Simulation summary

HSE run on Ag3Sn (P6_3/mmc) (remark: doubtful: it includes the strain energy of another functional's geometry) finished: formation energy per atom = -0.03 eV per atom [measured: Ag3Sn (ε, Pmmn): formation enthalpy -16.7 kJ/mol (298 K, nominal composition Ag0.744Sn0.256, tin solution calorimetry)]
r²SCAN run on Fe2Ni9As (P4/mmm) finished: atomic volume = 11.0 A^3/atom
r²SCAN run on YWO4 (I4_1/a), P = 12 GPa finished: length of lattice vector a = 5.114 Å, c = 10.54 Å, theoretical density = 8.113 g/cc, average nearest-neighbor distance ⟨d_NN⟩ = 1.925 Å, (V − V_0)/V_0 = -7.936 %
GGA-PBEsol run on Ir7Ga3 (C2/m), in the unit cell of Co7Ga3 finished: average nearest-neighbor distance ⟨d_NN⟩ = 2.286 Å, mean Ir-site bond distance (CN = 14) = 2.612 Å